Crystal & Symmetry & Theory & Lattice constant a [Å] \\
\hline
SnSi$_{3}$C$_{4}$ & P$\bar{4}$3m, no. 215 & DFT-PBEsol & 4.527 \\